First-principles data

[DFT-PBEsol] Ti₅MoSi₂ (No. 115): elastic modulus C33 = 299.4 GPa, elastic modulus C44 = 47.06 GPa, Poisson's ratio (Voigt–Reuss–Hill average) = 0.327, isotropic aggregate V_P = 6.631 km/s, transverse acoustic velocity v_T in polycrystalline form = 3.360 km/s, Θ_D (elastic) = 456.3 K
[DFT-PBEsol] TaNbInC (No. 164): elastic modulus C33 = 299.1 GPa, elastic modulus C44 = 116.5 GPa, Poisson's ratio (Voigt–Reuss–Hill average) = 0.249, isotropic aggregate V_P = 5.490 km/s, transverse acoustic velocity v_T in polycrystalline form = 3.172 km/s, Θ_D (elastic) = 421.6 K
[DFT-PBEsol] Ta₂ZrVN₄ (No. 99) (remark: not the ground state; doubtful): elastic modulus C33 = 484.3 GPa, elastic modulus C44 = 77.17 GPa, Poisson's ratio (Voigt–Reuss–Hill average) = 0.322, isotropic aggregate V_P = 6.595 km/s, transverse acoustic velocity v_T in polycrystalline form = 3.380 km/s, Θ_D (elastic) = 516.4 K
[hybrid DFT (HSE06)] NbNi₆Cd (No. 123): elastic modulus C33 = 254.0 GPa, elastic modulus C44 = 104.7 GPa, Poisson's ratio (Voigt–Reuss–Hill average) = 0.309, isotropic aggregate V_P = 5.563 km/s, transverse acoustic velocity v_T in polycrystalline form = 2.925 km/s, Θ_D (elastic) = 422.7 K
[DFT-PBEsol] Hf3TiBi2P2 (P3m1): elastic modulus C33 = 193.8 GPa, elastic modulus C44 = 109.2 GPa, Poisson's ratio (Voigt–Reuss–Hill average) = 0.260, isotropic aggregate V_P = 4.382 km/s, transverse acoustic velocity v_T in polycrystalline form = 2.495 km/s, Θ_D (elastic) = 303.6 K
[DFT-PBEsol] Be₄SiGe (No. 166): elastic modulus C33 = 196.2 GPa, elastic modulus C44 = 43.42 GPa, Poisson's ratio (Voigt–Reuss–Hill average) = 0.288, isotropic aggregate V_P = 7.355 km/s, transverse acoustic velocity v_T in polycrystalline form = 4.010 km/s, Θ_D (elastic) = 575.1 K
[DFT-PBEsol] SrSO₄ (No. 141): elastic modulus C33 = 198.5 GPa, elastic modulus C44 = 30.55 GPa, Poisson's ratio (Voigt–Reuss–Hill average) = 0.365, isotropic aggregate V_P = 5.117 km/s, transverse acoustic velocity v_T in polycrystalline form = 2.359 km/s, Θ_D (elastic) = 328.9 K; vs experiment: SrSO4 (celestite, Pnma): Poisson's ratio 0.38 (isotropic polycrystalline average), longitudinal speed of sound 5.02 km/s (isotropic polycrystalline average), transverse speed of sound 2.33 km/s
[DFT-PBEsol] MgLu₂HfO₆ (No. 146): elastic modulus C33 = 195.7 GPa, elastic modulus C44 = 72.78 GPa, Poisson's ratio (Voigt–Reuss–Hill average) = 0.289, isotropic aggregate V_P = 5.302 km/s, transverse acoustic velocity v_T in polycrystalline form = 2.890 km/s, Θ_D (elastic) = 415.5 K
[DFT-PBEsol] SrAg₂O₂ (No. 164): elastic modulus C33 = 119.5 GPa, elastic modulus C44 = 35.51 GPa, Poisson's ratio (Voigt–Reuss–Hill average) = 0.365, isotropic aggregate V_P = 4.340 km/s, transverse acoustic velocity v_T in polycrystalline form = 1.999 km/s, Θ_D (elastic) = 269.6 K
[DFT-PBEsol] LaNi₅Al₂ (No. 139): elastic modulus C33 = 173.2 GPa, elastic modulus C44 = 42.45 GPa, Poisson's ratio (Voigt–Reuss–Hill average) = 0.348, isotropic aggregate V_P = 5.029 km/s, transverse acoustic velocity v_T in polycrystalline form = 2.426 km/s, Θ_D (elastic) = 342.4 K
[DFT-PBEsol] Al₅P₄Sb (No. 160): elastic modulus C33 = 151.6 GPa, elastic modulus C44 = 34.28 GPa, Poisson's ratio (Voigt–Reuss–Hill average) = 0.288, Vickers hardness H_V from an empirical formula = 5.699 GPa, isotropic aggregate V_P = 6.641 km/s, transverse acoustic velocity v_T in polycrystalline form = 3.623 km/s
[DFT (r2SCAN)] SiSe₂ (No. 122): elastic modulus C33 = 43.24 GPa, elastic modulus C44 = 29.31 GPa, Poisson's ratio (Voigt–Reuss–Hill average) = 0.215, isotropic aggregate V_P = 3.505 km/s, transverse acoustic velocity v_T in polycrystalline form = 2.111 km/s, Θ_D (elastic) = 233.4 K